DFT results

We ran r2SCAN on the (10-10) surface of SrCa2F6 (P-3m1) (13.6 Å film) and found that its ionization potential is 7.4 eV.
When neutral interstitial copper in Al₄CuPt (R3̄m) (24-atom cell) is calculated with r2SCAN, the density of states within about 0.4 eV of the Fermi level is 0.308 states/eV per atom.
When the (100) facet of PdNiGe₂ (Pmn2₁) (5.3 Å film) is calculated with optB86b-vdW, the work function is 4.6 eV.
We ran PBE on NbSr₃O₄ (Pm3̄m) and found that its density of states within about 0.4 eV of the Fermi level is 0.485 states/eV per atom.
We ran PBEsol on the (11-20) surface of MoP (P-6m2) (14.6 Å film) and found that its work function is 4.6 eV.
When a sheet of ZnI₂O₆ (P3) (2 layers) is calculated with PBE+D3(BJ) (remark: doubtful), the ionization potential is 5.1 eV.
We ran r2SCAN on the (100) facet of t-ZrO₂ (9.0 Å film) and found that its ionization potential is 5.3 eV.
When W3Mo2N5 (Cm) is calculated with SCAN, the density of states within about 0.4 eV of the Fermi level is 0.511 states/eV per atom.
We ran PBEsol on AlGa₂P₂As (P3m1) and found that its volume is 21 Å³ per atom.
When the (110) surface of Ti2AgIn (P4mm) (4.6 Å film) is calculated with revPBE, the calculated band gap is 0.0 eV.
We ran SevenNet-l3i5 (machine-learned potential) on AgSr₂O₄ (I4/mmm) and found that its shear modulus (Hill average) is 43.42 GPa, its Young's modulus (Hill average) is 113.8 GPa, its elastic constant C11 is 166.0 GPa, its elastic constant C12 is 64.01 GPa, its elastic constant C13 is 56.98 GPa and its elastic constant C33 is 216.1 GPa.
When MoWTaSi₆ (Fmm2) is calculated with PBEsol, the volume is 14 Å³ per atom.
When a (100) film of InAu₃ (about 7 Å thick, with Cd for the outermost Au) is calculated with LDA, the work function is 4.4 eV.
We ran PBE on In₂Sc₂YN₅ (Imm2) and found that its calculated band gap is 1.0 eV.
When the (112̄0) facet of ordered Mg₀.₄Cd₀.₂Zn₀.₄S (R3m) (3.9 Å film) is calculated with PBEsol, the mean distance to the nearest neighbour is 2.305 Å, the distance between the film's outermost nuclei is 2.417 Å and the shortest distance between two atoms is 2.201 Å.
We ran PET-OMat-S+D3(BJ) (machine-learned potential) on neutral interstitial copper in wurtzite GaN (P6₃mc) (36-atom cell, Ga-rich) and found that its formation energy is 4.7 eV.
When ordered Hf₀.₅Zr₀.₅SnO₄ (P222) is calculated with vdW-DF, the formation energy is -2.5 eV per atom.
When Al substituting for Si (site 4 of 7) in Ge5Si7 (P3m1) (1 in 21) is calculated with PBE, the calculated widest gap near the Fermi level is 0.521 eV and the calculated gap between filled and empty levels is 0.000 eV.
We ran PBE on a neutral calcium-site vacancy in CaCN₂ (R3̄m) (32-atom cell) (remark: doubtful: the moment doesn't fit the electron count, so bands are partly filled on this k-mesh) and found that its net spin moment of the cell is 1.435 μB and its largest spin moment on one atom is 0.096 μB.
When a sheet of Cd3HgCl5Br3 (Cm) (1 layer) is calculated with PBE+D3(BJ), the electron affinity is 4.7 eV.
When an oxygen atom occupying a nitrogen lattice site (next to 3 Al and 1 In) in Al₂GaIn₃N₆ (P3m1) (1 in 18) is calculated with PBE, the calculated gap between filled and empty levels is 0.000 eV.
When a sheet of TiZnO₂Cl₂ is calculated with HSE03, the calculated widest gap near the Fermi level is 3.250 eV and the calculated gap between filled and empty levels is 3.250 eV.
We ran PBE+D3(BJ) on ordered BiSbSe₁.₅Te₁.₅ (Cm) and found that its volume is 30 Å³ per atom.
We ran PBEsol on a tungsten atom occupying a vanadium lattice site in VTiSi₄ (P2₁/m) (1 in 4) and found that its substitution energy is 1.1 eV.
When a sheet of FeNiI4 (P21/m) (1 layer) is calculated with rVV10, the largest spin moment on one atom is 3.419 μB.
We ran PBE on In₂Pd₅AgAu₂ (Pm) (remark: doubtful: it includes the strain energy of another functional's geometry) and found that its formation energy is -0.1 eV per atom.
When a chlorine atom occupying a selenium lattice site (site 1 of 3) in Mg₆S₂Se₃Te (P3m1) (1 in 12) is calculated with WC (remark: doubtful: the moment doesn't fit the electron count, so bands are partly filled on this k-mesh), the calculated widest gap near the Fermi level is 1.256 eV and the calculated gap between filled and empty levels is 0.000 eV.
We ran SevenNet-0 (machine-learned potential) on the (001) facet of NbZrP (Pnma) (16.5 Å film) and found that its surface energy is 2.0 J/m².
When a (001) film of RuCoSi2 (about 9 Å thick) is calculated with PBE, the density of states within about 0.2 eV of the Fermi level is 0.472 states/eV per atom.
We ran PBEsol on the (110) surface of Fe2CoAl (P4/mmm) (3.8 Å film) and found that its net magnetic moment is 1.6 μB per atom.
Experimentally, VO2 (P42/mnm) has a formation enthalpy of -713 kJ/mol, or -2.46 eV/atom (tetragonal). We ran PBEsol on rutile VO₂ and found that its formation energy is -2.4 eV per atom.
We ran revPBE+D3(BJ) on a sheet of Sb₂Te₃ (R3̄m) (1 layer) and found that its hole mass (harmonic mean over directions) is 0.217 m_e.